DFT results

1. reaction Mo((CH3)3CN)2(N(CH3)2)2* → Mo((CH3)3CN)2(CH3NCH2)(N(CH3)2)* + H* on Mo(110) precovered with 4.6 H per nm², 1.75 nm² cell: harmonic transition-state theory on RPBE//rev-vdW-DF2 (remark: may be too fast, as any rise to the separated fragments isn't counted) decadic logarithm of the forward rate coefficient in s⁻¹ at 200 °C 9.7, decadic logarithm of the forward rate coefficient in s⁻¹ at 300 °C 10.3, decadic logarithm of the forward rate coefficient in s⁻¹ at 400 °C 10.7, log10 γ (reaction probability per gas-phase collision with the surface, no blocking by the layer, 300 °C) -10.6
2. surface reaction cyclo[C(CH)CCCCHCH](ads) → cyclo[C(C)CCCCHCH](ads) + H(ads) on Ru(10-15): harmonic transition-state theory on rev-vdW-DF2 (remark: this method missed its lab check on barriers) decadic logarithm of the forward rate coefficient in s⁻¹ at 200 °C 6.5, decadic logarithm of the forward rate coefficient in s⁻¹ at 300 °C 7.8, decadic logarithm of the forward rate coefficient in s⁻¹ at 400 °C 8.7, log10 k_b (s⁻¹ per site, unit coverages) at 300 °C 6.7
3. reaction of adsorbed H2 with adsorbed Cl to form adsorbed HCl and adsorbed H on Ni-terminated δ-Ni2Si(100) (unit cell with b < a < c): harmonic transition-state theory on r2SCAN+rVV10//rev-vdW-DF2 (remark: the same calculation in rev-vdW-DF2 missed its lab check on barriers; only an estimate, as no saddle converged) log10 of the forward rate constant in site⁻¹ s⁻¹ at 200 °C and unit coverages 1.0, log10 of the forward rate constant in site⁻¹ s⁻¹ at 300 °C and unit coverages 3.1, log10 of the forward rate constant in site⁻¹ s⁻¹ at 400 °C and unit coverages 4.6, log10 k_b (s⁻¹ per site, unit coverages) at 300 °C 12.5
4. the reaction SiClI2* → SiI2* + Cl* on Ru/Si-terminated CsCl-type RuSi(110): harmonic transition-state theory on optB88-vdW//rev-vdW-DF2 (remark: the same calculation in rev-vdW-DF2 missed its lab check on barriers; the saddle is mainly another motion than the bond's breaking) decadic logarithm of the forward rate coefficient in s⁻¹ at 200 °C 1.6, decadic logarithm of the forward rate coefficient in s⁻¹ at 300 °C 3.6, decadic logarithm of the forward rate coefficient in s⁻¹ at 400 °C 5.0, log10 k_b (s⁻¹ per site, unit coverages) at 300 °C 10.3
5. surface decomposition of CH2NH* to CHNH* + H* on the Si termination of tetragonal-phase WSi2(112): harmonic transition-state theory on r2SCAN+rVV10//rev-vdW-DF2 (remark: the same calculation in rev-vdW-DF2 missed its lab check on barriers) decadic logarithm of the forward rate coefficient in s⁻¹ at 200 °C 0.9, decadic logarithm of the forward rate coefficient in s⁻¹ at 300 °C 3.0, decadic logarithm of the forward rate coefficient in s⁻¹ at 400 °C 4.5, log10 k_b (s⁻¹ per site, unit coverages) at 300 °C 3.9, common logarithm of the reaction probability per molecule striking the surface from the gas at 300 °C 0.0
6. reaction step from RhCl(PF3)2* and AlH2* to Rh(PF3)2* and AlH2Cl* on the Rh(111) facet: harmonic transition-state theory on rev-vdW-DF2 (remark: this method missed its lab check on barriers; a bond is so stretched that an adsorbate may be little more than its pieces) log10 of the forward rate constant in site⁻¹ s⁻¹ at 200 °C and unit coverages 11.0, log10 of the forward rate constant in site⁻¹ s⁻¹ at 300 °C and unit coverages 11.3, log10 of the forward rate constant in site⁻¹ s⁻¹ at 400 °C and unit coverages 11.5, log10 k_b (s⁻¹ per site, unit coverages) at 300 °C 4.6
7. surface dissociation step SiHI2* + * → SiHI* + I* on Ni/Si-terminated NiSi(111): harmonic transition-state theory on r2SCAN+rVV10//rev-vdW-DF2 (remark: the same calculation in rev-vdW-DF2 missed its lab check on barriers) decadic logarithm of the forward rate coefficient in s⁻¹ at 200 °C 11.9, decadic logarithm of the forward rate coefficient in s⁻¹ at 300 °C 12.1, decadic logarithm of the forward rate coefficient in s⁻¹ at 400 °C 12.2, log10 k_b (s⁻¹ per site, unit coverages) at 300 °C 5.5
8. dissociation of SiH2OC(CF3)(CHC(CF3)(O))* into hfac* and SiH2* on the Ir(111) surface, hfac: hexafluoroacetylacetonate: harmonic transition-state theory on rev-vdW-DF2 (remark: this method missed its lab check on barriers; a pose with a barely broken bond is lower; further bonds break past the saddle) decadic logarithm of the forward rate coefficient in s⁻¹ at 200 °C 6.7, decadic logarithm of the forward rate coefficient in s⁻¹ at 300 °C 7.9, decadic logarithm of the forward rate coefficient in s⁻¹ at 400 °C 8.7
9. formation of SiHI2* and an adsorbed iodine atom from SiHI3* on silicon-terminated C49-type TiSi2(021) (Miller indices for a < c < b): harmonic transition-state theory on RPBE//rev-vdW-DF2 (remark: the saddle is mainly another motion than the bond's breaking; the reactant is unbound in this method, so this means little) decadic logarithm of the forward rate coefficient in s⁻¹ at 200 °C 10.2, decadic logarithm of the forward rate coefficient in s⁻¹ at 300 °C 10.6, decadic logarithm of the forward rate coefficient in s⁻¹ at 400 °C 10.9
10. surface dissociation step Al(CH3)2Cl2* + * → Al(CH3)2Cl* + Cl* on Al/Sc-terminated Al3Sc(111): harmonic transition-state theory on rev-vdW-DF2 (remark: this method missed its lab check on barriers) decadic logarithm of the forward rate coefficient in s⁻¹ at 200 °C 11.4, decadic logarithm of the forward rate coefficient in s⁻¹ at 300 °C 11.6, decadic logarithm of the forward rate coefficient in s⁻¹ at 400 °C 11.7, log10 k_b (s⁻¹ per site, unit coverages) at 300 °C 8.6
11. the reaction Mo(OH)* → MoO* + H* on Si-terminated tetragonal MoSi2(112): harmonic transition-state theory on rev-vdW-DF2 (remark: this method missed its lab check on barriers) decadic logarithm of the forward rate coefficient in s⁻¹ at 200 °C -0.4, decadic logarithm of the forward rate coefficient in s⁻¹ at 300 °C 1.8, decadic logarithm of the forward rate coefficient in s⁻¹ at 400 °C 3.4, log10 k_b (s⁻¹ per site, unit coverages) at 300 °C -0.6
12. C2* decomposition to 2 C* over tungsten (110): harmonic transition-state theory on r2SCAN+rVV10//rev-vdW-DF2 (remark: the same calculation in rev-vdW-DF2 missed its lab check on barriers) decadic logarithm of the forward rate coefficient in s⁻¹ at 200 °C -6.9, decadic logarithm of the forward rate coefficient in s⁻¹ at 300 °C -3.3, decadic logarithm of the forward rate coefficient in s⁻¹ at 400 °C -0.8, log10 k_b (s⁻¹ per site, unit coverages) at 300 °C -3.1